Simulation summary

## Al5Sb3Te3 (Pmm2), at 300 K
r²SCAN+rVV10 results
κ_lat: 8.2 W m⁻¹ K⁻¹
phonon thermal conductivity of the isotopically pure crystal: 8.6 W m⁻¹ K⁻¹
polycrystalline lattice thermal conductivity (100 nm grain size): 4.7 W m⁻¹ K⁻¹
lattice thermal diffusivity α_L: 6.6 mm²/s
C_V per unit volume: 1.24 MJ/(m³ K)
heat-capacity-weighted mean anharmonic linewidth relative to frequency (%): 0.47

## BiGeSbO6 (P-31c), at 600 K
r²SCAN results
κ_lat: 3.3 W m⁻¹ K⁻¹
phonon thermal conductivity of the isotopically pure crystal: 3.3 W m⁻¹ K⁻¹
polycrystalline lattice thermal conductivity (100 nm grain size): 2.9 W m⁻¹ K⁻¹
lattice thermal diffusivity α_L: 1.1 mm²/s
C_V per unit volume: 2.99 MJ/(m³ K)
heat-capacity-weighted mean anharmonic linewidth relative to frequency (%): 3.1

## GaSb3(PO4)6 (R3), at 600 K
r²SCAN results
κ_lat: 1.4 W m⁻¹ K⁻¹
phonon thermal conductivity of the isotopically pure crystal: 1.4 W m⁻¹ K⁻¹
polycrystalline lattice thermal conductivity (100 nm grain size): 1.3 W m⁻¹ K⁻¹
lattice thermal diffusivity α_L: 0.51 mm²/s
C_V per unit volume: 2.73 MJ/(m³ K)
heat-capacity-weighted mean anharmonic linewidth relative to frequency (%): 5.5

## MnGeSe3 (R-3), at 600 K
r²SCAN+rVV10 results
remark: metallic, and in good metals electrons carry most of the heat; the lattice part leaves out scattering by electrons, so may be too high
κ_lat: 1.8 W m⁻¹ K⁻¹
phonon thermal conductivity of the isotopically pure crystal: 1.8 W m⁻¹ K⁻¹
polycrystalline lattice thermal conductivity (100 nm grain size): 1.6 W m⁻¹ K⁻¹
lattice thermal diffusivity α_L: 1.0 mm²/s
C_V per unit volume: 1.79 MJ/(m³ K)
heat-capacity-weighted mean anharmonic linewidth relative to frequency (%): 4.8

## SrCoAs2O7 (P2_1/c), at 300 K
r²SCAN+U results
κ_lat: 2.4 W m⁻¹ K⁻¹
phonon thermal conductivity of the isotopically pure crystal: 2.4 W m⁻¹ K⁻¹
polycrystalline lattice thermal conductivity (100 nm grain size): 1.9 W m⁻¹ K⁻¹
lattice thermal diffusivity α_L: 1.1 mm²/s
C_V per unit volume: 2.23 MJ/(m³ K)
heat-capacity-weighted mean anharmonic linewidth relative to frequency (%): 2.2

## BiMnSe2Br (Pnma), at 300 K
r²SCAN+rVV10 results
lattice contribution to the thermal conductivity parallel to a: 0.94 W m⁻¹ K⁻¹
lattice thermal conductivity along the b axis: 1.6 W m⁻¹ K⁻¹
c-axis phonon thermal conductivity k_ph: 0.71 W m⁻¹ K⁻¹

## Sm2ZrS5 (Pnma), at 300 K
r²SCAN results
lattice contribution to the thermal conductivity parallel to a: 2.3 W m⁻¹ K⁻¹
lattice thermal conductivity along the b axis: 3.5 W m⁻¹ K⁻¹
c-axis phonon thermal conductivity k_ph: 3.0 W m⁻¹ K⁻¹

## Na2AgAs (Cmcm), at 300 K
r²SCAN results
lattice contribution to the thermal conductivity parallel to a: 1.1 W m⁻¹ K⁻¹
lattice thermal conductivity along the b axis: 1.2 W m⁻¹ K⁻¹
c-axis phonon thermal conductivity k_ph: 1.8 W m⁻¹ K⁻¹

## SrSi7P10 (P1), at 300 K
r²SCAN results
κ_lat: 1.8 W m⁻¹ K⁻¹
phonon thermal conductivity of the isotopically pure crystal: 1.8 W m⁻¹ K⁻¹
polycrystalline lattice thermal conductivity (100 nm grain size): 1.5 W m⁻¹ K⁻¹
lattice thermal diffusivity α_L: 1.1 mm²/s
C_V per unit volume: 1.67 MJ/(m³ K)
heat-capacity-weighted mean anharmonic linewidth relative to frequency (%): 1.7

## A-type Eu2O3 (P-3m1), at 600 K
r²SCAN results
κ_lat: 3.2 W m⁻¹ K⁻¹
phonon thermal conductivity of the isotopically pure crystal: 3.2 W m⁻¹ K⁻¹
polycrystalline lattice thermal conductivity (100 nm grain size): 2.6 W m⁻¹ K⁻¹
lattice thermal diffusivity α_L: 1.2 mm²/s
C_V per unit volume: 2.77 MJ/(m³ K)
heat-capacity-weighted mean anharmonic linewidth relative to frequency (%): 5.9

## CoPdTeO6 (P-31c), at 300 K
r²SCAN+U results
κ_lat: 14 W m⁻¹ K⁻¹
phonon thermal conductivity of the isotopically pure crystal: 14 W m⁻¹ K⁻¹
polycrystalline lattice thermal conductivity (100 nm grain size): 8.2 W m⁻¹ K⁻¹
lattice thermal diffusivity α_L: 5.2 mm²/s
C_V per unit volume: 2.71 MJ/(m³ K)
heat-capacity-weighted mean anharmonic linewidth relative to frequency (%): 0.74

## ZnIn2SnAs4 (I-42m), at 600 K
r²SCAN+rVV10 results
κ_lat: 7.3 W m⁻¹ K⁻¹
phonon thermal conductivity of the isotopically pure crystal: 7.3 W m⁻¹ K⁻¹
polycrystalline lattice thermal conductivity (100 nm grain size): 3.5 W m⁻¹ K⁻¹
lattice thermal diffusivity α_L: 4.7 mm²/s
C_V per unit volume: 1.54 MJ/(m³ K)
heat-capacity-weighted mean anharmonic linewidth relative to frequency (%): 2.8